DFT results

amorphous indium gallium zinc oxide with an atomic ratio of In:Ga:Zn = 1:3:6, O atom (bonded to 1 Ga and 3 Zn; 2.61 Å from the defect) at an O vacancy holding one H (charge -1; as H on metal; the missing O was bonded to 2 Ga and 1 Zn; nearest metals Ga at 1.8 Å, Zn at 2.0 Å, Ga at 2.4 Å, Zn at 2.5 Å and Zn at 3.1 Å)
functional: DFT (r2SCAN)
remark: such values missed their lab check; a learned potential made the glass; it may ionize in a larger cell; metals trap two of the electrons, and in HSE06 such forms are almost never as stable as charge +1
¹⁷O C_Q: 1.95 MHz
quadrupole asymmetry parameter η: 0.68

amorphous InGaZnO4 of low density (5.53 g/cm³), O atom (bonded to 1 In and 2 Ga; 2.63 Å from the defect) at interstitial H (charge -1; as a hydroxyl; nearest metals Ga at 2.4 Å, In at 2.8 Å, In at 2.8 Å, Ga at 2.9 Å and Zn at 2.9 Å)
functional: LAK on r²SCAN geometries
remark: such values missed their lab check; a learned potential made the glass; it may ionize in a larger cell; metals trap two of the electrons, and in HSE06 such forms are almost never as stable as charge +1; includes a lasting rearrangement of the glass
¹⁷O C_Q: 4.08 MHz

β-Si<sub>3</sub>N<sub>4</sub>(0001) substrate with reactive-site densities of 6.0 NH<sub>2</sub>/nm² and 6.0 NH/nm², reaction N-H* + N-SiCl3* → (N)2SiCl2* + HCl (later ligand exchange; following N-H* + SiCl4 → N-SiCl3* + HCl; the grafted Si is bonded to one NH of the surface), 1.50 nm² surface cell
functional: HSE06-D3(BJ)//r²SCAN+rVV10
remark: not checked against measurements
ΔE<sub>rxn</sub> (separated products): 1.19 eV
reaction energy ΔE before by-product desorption, products adsorbed: 0.25 eV
energy required to desorb the gaseous product: 0.95 eV

Al(N(CH3)2)F2 adsorbed on Al-terminated γ-TiAl(110)
functional: optB88-vdW//rev-vdW-DF2
remark: the same calculation in rev-vdW-DF2 missed its lab check on binding energies
ΔG of adsorption at 200 °C and a pressure of 10 Pa, harmonic adsorbate model: -1.14 eV
ΔG of adsorption at 300 °C and a pressure of 10 Pa, harmonic adsorbate model: -0.85 eV
ΔG of adsorption at 400 °C and a pressure of 10 Pa, harmonic adsorbate model: -0.57 eV

reaction NbH3Cp2(g) + 2 SiHCl3(g) + 11/6 H2(g) → NbSi2(s) + CpH(g) + 5/3 CH3CCH(g) + 6 HCl(g)
functional: ωB97M-V with measured sublimation enthalpies and rev-vdW-DF2's formation energy of the solid
remark: this method missed its lab check
enthalpy of reaction at 298 K: 5.58 eV

amorphous indium gallium zinc oxide with an atomic ratio of In:Ga:Zn = 3:1:2, In atom (bonded to 6 O; 2.79 Å from the defect) at an O vacancy holding one H (charge -1; as H on metal; the missing O was bonded to 3 In and 1 Zn; nearest metals In at 1.7 Å, In at 2.1 Å, In at 2.5 Å, In at 2.7 Å and Zn at 3.7 Å)
functional: LAK on r²SCAN geometries
remark: such values missed their lab check, which had only other elements; a learned potential made the glass; it may ionize in a larger cell; metals trap two of the electrons, and in HSE06 such forms are almost never as stable as charge +1
indium-115 quadrupolar coupling C_Q: -174 MHz

the reaction CH3OH* → CH3* + OH* on Ru(10-15)
functional: r²SCAN+rVV10//rev-vdW-DF2
remark: not checked against measurements
ΔE<sub>rxn</sub> (species adsorbed separately): -1.49 eV

wurtzite Al<sub>0.75</sub>Sc<sub>0.25</sub>N with 8.33% Ga on the cation sublattice, (0001) thin film under -3% biaxial strain, one quasirandom Al<sub>32</sub>Sc<sub>12</sub>Ga<sub>4</sub>N<sub>48</sub> supercell, monodomain state
functional: DFT (r2SCAN)
remark: not checked against measurements
elastic modulus C11: 362 GPa
elastic modulus C12: 173 GPa
elastic modulus C13: 133 GPa
elastic modulus C33: 335 GPa
elastic modulus C44: 83 GPa

gaseous MoCpCl, name: chloro(cyclopentadienyl)molybdenum
functional: PBE0-D3(BJ)//ωB97X-D3(BJ)
remark: the singlet is spin-contaminated, so the true gap is probably about twice this
singlet–triplet electronic energy gap (E<sub>S</sub> − E<sub>T</sub>): 0.25 eV

Mo(CO)5 adsorbed on the (110) facet of Mo3Si with Si as the terminating layer
functional: r²SCAN+rVV10//rev-vdW-DF2
remark: the same calculation in rev-vdW-DF2 missed its lab check; a bond is so stretched that an adsorbate may be little more than its pieces
formation energy taking Mo(s), CH<sub>4</sub>(g), H<sub>2</sub>O(g) and H<sub>2</sub>(g) as the reference states: 9.13 eV

amorphous HfO<sub>2</sub> surface bearing 6.7 OH groups per nm², reaction O-[C3H9Si]* + Hf(NMe2)4 → O-Hf(NMe2)3* + [C3H9Si]NMe2 (Hf(NMe2)4 = tetrakis(dimethylamido)hafnium) at a full inhibitor layer of (diethylamino)trimethylsilane (bound by SiMe3(NEt2) + H* → SiC3H9* + C4H11N; 2.5 per nm²), less one molecule per cell,, 1.19 nm² supercell
functional: optB88-vdW//r²SCAN+rVV10
remark: not checked against measurements; an unconfirmed saddle; one patch of a glass that a learned potential made; other bonds change too
transition-state level, with the zero of energy at the separated reactants: 0.09 eV
surface reaction barrier starting from the adsorbed state: 1.43 eV

4H-silicon carbide, B interstitial (B<sub>i</sub>), N↑ − N↓ equivalent to 0 μB at q = +3 and 1 μB at q = +2, higher-lying local minimum at q = +2
functional: DD-r²SCAN
remark: such values missed their lab check
structural relaxation energy of the q = +3 state from the atomic positions of the q = +2 state: 0.96 eV

clean Si(001)-2×1, reaction AsH3(g) → AsH2* + H* (dissociative adsorption) at the two atoms of one dimer (bare Si and bare Si), 2.36 nm² cell
functional: rev-vdW-DF2//r²SCAN+rVV10
remark: not checked against measurements
E<sub>ads</sub> before reaction (negative = bound): -0.85 eV
reaction energy from separated reactants to product: -2.29 eV

an isolated pair of neutral V and Ag atoms, lowest electronic state found, head-on collision, by centre-of-mass energy
functional: scalar-relativistic PBE0
remark: not checked against measurements
closest-approach distance at 1 eV: 1.966 angstrom
closest-approach distance at 3 eV: 1.822 angstrom
closest-approach distance at 10 eV: 1.580 angstrom
closest-approach distance at 30 eV: 1.329 angstrom
closest-approach distance at 100 eV: 1.050 angstrom
closest-approach distance at 300 eV: 0.816 angstrom

SiCl(ads) on Co(0001), surface cell area 0.85 nm²
functional: optB88-vdW//rev-vdW-DF2
remark: not checked against measurements; at best metastable in rev-vdW-DF2; a forced packing, past saturation
Ē_f per adsorbate (θ = 11.8 nm⁻², zero of energy: SiH<sub>4</sub>(g), HCl(g), H<sub>2</sub>(g)): -1.29 eV
Ē_f per adsorbate (θ = 12.9 nm⁻², zero of energy: SiH<sub>4</sub>(g), HCl(g), H<sub>2</sub>(g)): -0.86 eV

gas-phase oxygen transfer CoCp(CO) + N2O → CoOCp(CO) + N2
functional: PBE0-D3(BJ)//ωB97X-D3(BJ)
remark: the same calculation in ωB97M-V missed its lab check on activation energies; part of the path wasn't followed, so the barrier may be higher
H(TS) − H(separated reactants) at 298 K for triplet step 2 of 2: 56.6 kJ mol⁻¹

a regular In-O bond near the interface of amorphous Al2O3 on amorphous InGaZnO4, 2.0 Å into the amorphous InGaZnO4 from interface 1, total charge 0, reaction: among the atoms of In-O + HF, a step that breaks In-O, In-O, In-O, In-O, Zn-O, O-Al and O-H and forms In-O, In-O, In-F, In-O, O-Al, O-Al and O-H
functional: HISS
remark: one path at one site in one model; a more direct path may be much lower; may include a change elsewhere in the stack; not checked against measurements
apparent activation energy relative to the separated neutral site and gas-phase HF: 0.10 eV

amorphous In-Ga oxide (In:Ga = 3:1), In atom (bonded to 6 O; 3.25 Å from the defect) at an O vacancy holding two H (charge +2; as one H on metal and a hydroxyl; the missing O was bonded to 2 In and 2 Ga; nearest metals Ga at 2.0 Å, In at 2.2 Å, Ga at 2.2 Å, In at 2.7 Å and Ga at 3.4 Å)
functional: LAK on r²SCAN geometries
remark: such values missed their lab check, which had only other elements; a learned potential made the glass
indium-115 quadrupolar coupling C_Q: 113 MHz

gas-phase reaction e + AsOCl<sub>3</sub> → AsOCl<sub>2</sub> + Cl⁺ + 2e
functional: r²SCAN-D4//ωB97X-D3(BJ)
remark: not checked against measurements
thermodynamic energy threshold E<sub>thr</sub> at 0 K: 15.77 eV

SiO<sub>2</sub> layer on Si<sub>0.75</sub>Ge<sub>0.25</sub>(001) strained to match silicon in-plane, Si dangling bond (backed by two Si and one Ge, a model of the Pb1 centre) near the interface, 1.0 Å into the Si0.75Ge0.25 from interface 1, total charge -1, reaction: Si-H + H in a bond of the channel → bare Si + H2
functional: HSE06 + transition-state theory with a kT/h prefactor
remark: one path at one site in one model; the bonds that change differ from those named; the products have a lower arrangement; this method missed its lab check
log10 k_−1 (k_−1 in s⁻¹, reverse step, ZPE-corrected) at 125 °C: 0.2
log10 k_−1 (k_−1 in s⁻¹, reverse step, ZPE-corrected) at 400 °C: 5.6

bond scission in a free Ru(O<sub>2</sub>CH)<sub>2</sub> molecule to form Ru(O<sub>2</sub>CH) and O<sub>2</sub>CH
functional: B2GP-PLYP-D3(BJ)//ωB97X-D3(BJ)
remark: not checked against measurements
BDE at 0 K: 4.58 eV

amorphous In2O3, In atom (bonded to 6 O at 2.07 to 2.42 Å), defect-free, quenched sample 4
functional: r²SCAN with semicore states
remark: such values missed their lab check, which had only other elements; a learned potential made the glass
indium-115 quadrupolar coupling C_Q: 138 MHz

phosphosilicate glass with one P to eight Si (modelled as Si32P4O74), one CO2 molecule, at one cell's bottleneck, in a ring of 8 Si, 2 P and 10 O atoms, centred 2.21 Å from the nearest atom of the undisturbed glass, closest contact C to O 2.60 Å
functional: r²SCAN+rVV10
remark: the glass is a bond-switching model
diffusion jump length λ: 5.4 angstrom
largest net host-atom displacement for the hop across the barrier: 1.2 angstrom
E<sub>m</sub> of that single hop from its higher-energy site (coarser settings): 0.10 eV
E<sub>m</sub> of that single hop from its lower-energy site (coarser settings): 0.88 eV

gas-phase silylation Cu(acac)2 + Si2H6 → Cu(SiH3)(acac) + SiH3OC(CH3)(CHC(CH3)(O)), acac: acetylacetonate
functional: PW6B95-D3(BJ)//ωB97X-D3(BJ)
remark: not checked against measurements
enthalpy of reaction at 298 K: 81.6 kJ mol⁻¹